ThCaBr6 (space group C2/m) was studied in PET-MAD-S 1.6+D3(BJ) (machine-learned potential), where its ΔEf equals -2.28 eV per atom.
ZnHgCd2Se2S2 (space group Pmm2) was studied in PBEsol+D3(BJ), where its ΔEf equals -0.50 eV per atom.
SnLaAl (space group I4/mmm) was studied in GGA-PBEsol, where its ΔEf equals -0.59 eV per atom.
PbSiCSn (space group R3m) was studied in PET-OMat-S (machine-learned potential), where its ΔEf equals 0.64 eV per atom.
Within MACE-MPA-0 (machine-learned potential), LaRhBiO6 (space group P312) is found to have a ΔEf of -1.75 eV per atom.
Within AM05, Ta4TiW5 (space group P4/mmm) (remark: doubtful: it includes the strain energy of another functional's geometry) is found to have a ΔEf of -0.05 eV per atom.
Within GGA-PBEsol, AuTi2B2 (space group Cmmm) is found to have a ΔEf of -0.82 eV per atom.
Within GGA-PBEsol, TaCuAl2 (space group P4/mmm) is found to have a ΔEf of -0.25 eV per atom.
AlSc2Y2N5 (space group R3m) was studied in r²SCAN, where its ΔEf equals -1.81 eV per atom.
Within TPSS, Zr4C2TeSe (space group P-6m2) is found to have a ΔEf of -1.21 eV per atom.
Ag3NaK2Sb2 (space group R-3m) was studied in r²SCAN, where its ΔEf equals -0.35 eV per atom.
Within PBEsol+D3(BJ), ordered AgBr1.5Cl0.5 (space group Pm) (remark: doubtful: it includes the strain energy of another functional's geometry) is found to have a ΔEf of -0.40 eV per atom.
Within r²SCAN, Pb2CaBrCl5 (space group Cm) (remark: doubtful: it includes the strain energy of another functional's geometry) is found to have a ΔEf of -1.77 eV per atom.
Within SCAN, Al3BP4 (space group P63mc) (remark: doubtful: it includes the strain energy of another functional's geometry) is found to have a ΔEf of -0.54 eV per atom.
Within HSE, CuIr3Y2 (space group R-3m) (remark: doubtful: it includes the strain energy of another functional's geometry) is found to have a ΔEf of -0.71 eV per atom.
Al4TaHf (space group F-43m) was studied in SCAN, where its ΔEf equals -0.33 eV per atom.
CuKCl2 (space group I-42d) was studied in GGA-PBEsol, where its ΔEf equals -1.19 eV per atom.
Sc3AlO6 (space group P-3m1) was studied in LDA (remark: doubtful: it includes the strain energy of another functional's geometry), where its ΔEf equals -3.51 eV per atom.
Within HSE, Ga4BP4Sb (space group R3m) is found to have a ΔEf of -0.17 eV per atom.
Within GGA-PBEsol, MoTaTi6Ge4 (space group C2/m) is found to have a ΔEf of -0.55 eV per atom.
Within GGA-PBEsol, In3YO6 (space group R3) is found to have a ΔEf of -2.11 eV per atom.
Within MS-PBEl, V3C2N (space group Immm) (remark: doubtful: it includes the strain energy of another functional's geometry) is found to have a ΔEf of -0.62 eV per atom.
Within GGA-PBEsol, NiYGe2 (space group R-3m) is found to have a ΔEf of -0.73 eV per atom.
Within HSE, TiRuAgPt (space group Pmmm) (remark: doubtful: it includes the strain energy of another functional's geometry) is found to have a ΔEf of -0.33 eV per atom.